Calculated properties

ZnSnO3 with an amorphous structure, reaction Zn-O + HF → Zn-F + H-O of one molecule with one Zn-O bond, final (product) state at a representative Zn–O bond (1.93 Å), attacked Zn environment 4 O, leaving O environment 3 Zn + 1 Sn at 110°, 119° and 126° to the bond; r²SCAN+rVV10 (remark: a learned potential made the glass; other bonds change too; the molecule falls apart with no barrier; the attacked bond doesn't fully break); distance from the attacked Zn to the leaving O 2.08 Å; distance from the attacked Zn to the molecule's F 2.02 Å; distance from the molecule's F to the transferred H 3.41 Å; distance from the leaving O to the transferred H 0.98 Å
InGaZnO4 with an amorphous structure, reaction Zn-O + H2 → Zn-H + H-O of one molecule with one Zn-O bond, final (product) state at a representative Zn–O bond (2.06 Å), attacked Zn environment 5 O, leaving O environment 2 Zn + 2 In at 84°, 115° and 138° to the bond; r²SCAN+rVV10 (remark: a learned potential made the glass; other bonds change too; reducing the cations instead may be far more favourable); distance from the attacked Zn to the leaving O 2.81 Å; distance from the attacked Zn to the molecule's attacking H 1.62 Å; distance from the molecule's attacking H to the transferred H 1.28 Å; distance from the leaving O to the transferred H 1.00 Å